Ge vacancy (V_Ge) near the interface of a coherent Si0.75Ge0.25 film on Si(001), 4.9 Å deep in Si0.75Ge0.25 from interface 1, site coordinated by 1 Ge and 3 Si; HSE06 hybrid DFT (remark: one site in one model; this method missed its lab check); position of the vertical 0 → -1 level above the top of the valence band of Si0.75Ge0.25 0.69 eV; lattice relaxation energy following the vertical 0 → -1 transition 0.18 eV; position of the vertical -1 → 0 level above the top of the valence band of Si0.75Ge0.25 0.33 eV; lattice relaxation energy following the vertical -1 → 0 transition 0.18 eV; ΔQ = (Σ m_i ΔR_i²)^½ between charge states 0 and -1 3.1 amu^½ Å
aluminum nitride (P63mc), ordered alloy with Fe on 1 of 8 Al sites, wurtzite phase, neutral Al7FeN8 cell with P3m1 symmetry, under uniaxial tensile stress in the [0001] direction; DFT (PBEsol) (remark: not checked against measurements; earlier instabilities weren't tested); ideal strength in tension (first peak of the true stress vs. strain curve) 40.1 GPa; engineering strain at the peak of the tensile stress–strain curve 16.6 %; relative change in ideal tensile strength (ITS) compared with the undoped material -2.4 %
iridium (Fm-3m), Te on Ir's site at the coherent twin boundary on (111); r2SCAN meta-GGA (remark: this method missed its lab check); change in fault energy per 1% of sites, estimated for a dilute random solid solution -6.6 mJ/m²
dissociative electron ionization of gaseous (CF3CO)2O to CF3CO2⁺ (as an ion–neutral complex), CF3CO and 2 electrons, parent molecule: trifluoroacetic anhydride; B2GP-PLYP-D3(BJ)//ωB97X-D3(BJ) (remark: this method's mean absolute error is over its lab check's limit); minimum energy thermochemically required for the reaction at 0 K 11.22 eV
α-arsenic telluride (C2/m), germanium-on-arsenic substitution, 4i Wyckoff site, 6 Te neighbours, mean distance 2.87 Å; DD-RSH-CAM; nearest-neighbor Ge-Te distance (charge state +1) 2.58 Å; off-centre displacement of the Ge atom at charge +1 0.93 Å; nearest-neighbor Ge-Te distance (charge state 0) 2.77 Å; off-centre displacement of the Ge atom at charge 0 0.02 Å; nearest-neighbor Ge-Te distance (charge state -1) 2.82 Å; off-centre displacement of the Ge atom at charge -1 0.08 Å
Ti2AlN (P63/mmc), DFT-r2SCAN optimised crystal structure; HSE06 + Boltzmann transport with a constant mean free path (remark: the same calculation in r2SCAN missed its lab check); weak-field ordinary Hall coefficient at 295 K with the magnetic field along the a axis -0.241 ×10⁻¹⁰ m³/C; ordinary Hall resistivity per unit field ρ_H/B at 295 K for weak B along c (negative for electron-like conduction) -2.93 ×10⁻¹⁰ m³/C; ordinary Hall coefficient R_0 in the weak-field limit at 295 K, averaged over directions (negative for electron-like carriers) -1.14 ×10⁻¹⁰ m³/C
*Al(N(CH3)2)2 + *RhF6 → *Al(N(CH3)2)2F + *RhF5 step over the Al–Rh-terminated RhAl (110) facet; harmonic transition-state theory on optB88-vdW//rev-vdW-DF2 (remark: the same calculation in rev-vdW-DF2 missed its lab check on barriers; the path may rise further; only an estimate, as no saddle converged; further bonds break past the saddle); 300 °C reverse rate constant per site at unit coverages, log10(k/s⁻¹) -25.4
the reaction Ti(CH3CH(CH2)CH3)F3* → TiF3* + CH3CH(CH2)CH3* on Al-terminated γ-TiAl(110); harmonic transition-state theory on optB88-vdW//rev-vdW-DF2 (remark: the same calculation in rev-vdW-DF2 missed its lab check on barriers); log10 of the rate constant of the forward reaction in s⁻¹ at 200 °C 3.7; log10 of the rate constant of the forward reaction in s⁻¹ at 300 °C 5.5; log10 of the rate constant of the forward reaction in s⁻¹ at 400 °C 6.7; 300 °C reverse rate constant per site at unit coverages, log10(k/s⁻¹) 9.7
C on the O site of o-Hf0.5Zr0.5O2 sandwiched between TiN(111) electrodes having 5.6 more O per nm², site bound to 2 Hf and 1 Zr in the o-Hf0.5Zr0.5O2 layer, 6.7 Å away from the electrode's terminating plane at interface 1, defect density 6.3 × 10¹³ cm⁻²; r2SCAN meta-GGA (remark: one site in one model; the oxide holds a little charge at the Fermi level); defect charge q for the Fermi level at that of the electrode -2 e
*SiF2 → *SiF + *F over Mo(110); rev-vdW-DF2 (remark: not checked against measurements); reaction energy with each species adsorbed separately -0.46 eV
pristine rhodium (111) substrate, Si atom (in C6H18N3Si; bonded to 3 N, and to 2 Rh of the surface) of reacted SiH(NMe2)3 (split into C6H18N3Si (on Rh) and H (on Rh)), θ = 1.01 nm⁻²; r2SCAN on r2SCAN+rVV10 geometries (remark: other products may be lower); Si Bader charge (ground state) 2.51 e; Bader charge on core-ionised Si, counting the hole's positive charge 1.94 e; adsorbate's uptake of Bader electrons in response to core ionisation (overstates the charge transfer) 1.19
D022 Al3Hf (I4/mmm), D022 structure; RPBE (remark: not checked against measurements); (ħω_p,a)² 24.0 eV²; squared Drude plasma frequency (ħω_p)² along c 20.5 eV²
monoclinic gallium oxide, copper-on-gallium substitution, charge +1, spin 3/2, on the Ga site with 6 O at a mean 2.00 Å, about Cs symmetry, nucleus: Cu with 6 O at 1.94 to 2.03 Å, part of the defect and with the most spin; HSE06 hybrid DFT (remark: not checked against measurements); ⁶³Cu quadrupole coupling constant C_Q -13.1 MHz; η 0.18
clean vicinal Si(001)-2×1 with rebonded SB steps, reaction SiHCl(g) → SiHCl* (addition to dangling bonds; the Si atom bridges the two sites) at two neighbouring rebonded atoms at a step's foot (bare Si and bare Si), 4.73 nm² surface cell; r2SCAN+rVV10 (remark: a structure isn't fully relaxed; the steps were kept buckled, though a level form with spins is lower in some methods); length of the shorter of the two new Si–Si bonds in the product 2.41 Å; product r(Si–Si), max of 2 new bonds 2.42 Å
L12 Al3Sc Σ5 (310)[001] symmetric tilt boundary with P replacing Al, solute coverage 0.95 atoms/nm²; LAK + Landauer transport (remark: the same calculation in r2SCAN missed its lab check on pure metals' clean boundaries; may not be converged); RA_doped − RA_clean 0.23 fΩ m²; resistance-area product 2.04 fΩ m²; 1 − T̄ (T̄ = mean electron transmission probability) 54.0 %; area-normalised Landauer conductance, G/A 0.2653 ×10¹⁵ S/m²
a-Si3N4 with 4.3 NH2/nm² and 4.3 NH/nm², RuO4 adsorbed on a full inhibitor layer of acetic acid (bound by AcOH + NH2* → C2H3O2* + NH3; 4.3 per nm²), less one molecule per cell,, 1.16 nm² periodic slab, gas held at 10 Pa; transition-state theory on HSE06-D3(BJ)//r2SCAN+rVV10 (remark: not checked against measurements; one patch of a glass that a learned potential made; the slab has a lower form; with estimated vibrations); log₁₀ of the equilibrium fractional surface coverage of the undissociated molecule at 250 °C, reactions excluded -6.2
WRh3 (P63/mmc), DFT-r2SCAN optimised crystal structure; HSE06 + Boltzmann transport with a constant mean free path (remark: not checked against measurements); three-axis average of the transverse orbital MR at a field-mean free path product of 100 T nm 1.0 %; three-axis average of the transverse orbital MR at a field-mean free path product of 1000 T nm 34 %; three-axis-averaged longitudinal orbital magnetoresistance at Bλ = 100 T·nm 0.32 %; three-axis-averaged longitudinal orbital magnetoresistance at Bλ = 1000 T·nm 7.1 %
rupture of the Ge–N linkage of Ge(OH)3-NHGe(OH)3, a molecular model of the oxidised germanium nitride surface, by the F⁻ anion in aqueous medium, 3 extra explicit H2O, [etchant] = 1 M, associative pathway; ωB97M-V/SMD//B3LYP-D4 (remark: this method missed its lab check); electronic energy of the adduct (third intermediate) referenced to the infinitely separated reactants -62.4 kJ/mol; ΔE_elec of TS4 (Ge–N cleavage) vs. separated reactants -47.4 kJ/mol; ΔE_el(separated reactants → product complex) -100.2 kJ/mol
fluorinated monoclinic HfO2(-111) surface at a F coverage of 18.3 nm⁻², ligand transfer F* + BCl3 → Cl* + BFCl2, which hands Cl to a top Hf atom (originally bonded to 5 F and 3 O; already with 2 Cl in place of as many F; already 2.8 Å from its original site), 1.31 nm² surface cell; RPBE//r2SCAN+rVV10 (remark: not checked against measurements; the starting surface has a lower form; the surface is metastable, as it has a lower form); pre-reaction adsorption energy, negative for a bound state 1.14 eV; reaction energy with the surface in its lowest-energy configuration found, separated reactants to separated products -0.23 eV
ZrO2:(Lu,Ta) in the polar Pca2₁ phase, on 12.5% and 12.5% of cation sites respectively, 0 GPa, Zr24Lu4Ta4O64 quasirandom supercell, single configuration; r2SCAN meta-GGA (remark: not checked against measurements); ⟨ε_∞⟩ 5.02
ordered Hf0.5Zr0.5O2 (Pc), vacancy on the oxygen sublattice, ordered phase of the alloy, minimum-energy defect configuration at each q; HSE06 hybrid DFT (remark: not checked against measurements); trace of the relaxation volume tensor for q = +2, E_F at the VBM 1.1 Å^3; relaxation volume for q = +2, E_F at the CBM 4.6 Å^3; dΔE_f/dε for (001) in-plane biaxial strain (positive in tension), q = +2, ε_F = 0 at the VBM 18 meV/%; rate of change of formation energy with axial tensile strain, stress applied along [100] only, charge +2, electron chemical potential at the valence band maximum -15 meV/%
nitrogen-on-oxygen substitutional defect in amorphous indium-gallium-zinc oxide (In:Ga:Zn molar ratio of 3:2:1), O site originally coordinated by Ga (1.97 Å) and three In (2.12, 2.19 and 2.22 Å); HISS (remark: a learned potential made the glass; not checked against measurements, and a related check on crystals missed; a single hole may be bound too weakly; one site in one model); correlation energy U including structural relaxation 0.66 eV
carbon-doped Hf0.5Zr0.5O2, monoclinic P21/c polymorph, 12.5% cation-site doping, 0 GPa, Hf14Zr14C4O64 quasirandom supercell, single configuration; r2SCAN+rVV10 (remark: not checked against measurements); Hill-averaged bulk modulus 170 GPa; Hill average of the shear modulus, μ_H 77 GPa
amorphous In-Ga oxide (In:Ga = 1:1), Ga atom (bonded to 4 O; 1.83 Å from the defect) at an O vacancy (charge +2; the missing O was bonded to 1 In and 2 Ga; nearest metals Ga at 1.7 Å, Ga at 1.8 Å, In at 2.1 Å, Ga at 3.0 Å and Ga at 3.2 Å); r2SCAN meta-GGA (remark: such values missed their lab check; a learned potential made the glass; the sign means little, as η is near 1); ⁷¹Ga quadrupolar coupling constant C_Q -12.5 MHz; quadrupole asymmetry parameter η 0.95